Simulation summary

PET-MAD-S 1.6 (machine-learned potential) predicts that a neutral Be interstitial in BeZn6S4Te3 (Cm) (28-atom cell, from the pure elements) has a formation energy E$_f$ of 2.6 eV.
GGA-PBEsol gives neutral antisite vanadium on the Mo sublattice in TaVMoC$_2$ (R3m) (supercell size: 35 atoms, reference: pure elements) a formation energy E$_f$ of -0.6 eV.
r2SCAN+rVV10 predicts that a neutral Ca vacancy defect (v$_\text{Ca}$) in CaPb$_2$Te$_3$ (P$\bar{3}$m1) (supercell size: 24 atoms, reference: pure elements) (remark: doubtful: it includes the strain energy of another functional's geometry) has a formation energy E$_f$ of 5.2 eV.
r²SCAN predicts that neutral antisite Ag on the Au sublattice (Ag$_\text{Au}$) (site 3 of 4) in Au$_9$Ag$_2$Sn (P4/mmm) (supercell size: 24 atoms, reference: pure elements) has a formation energy E$_f$ of -0.1 eV.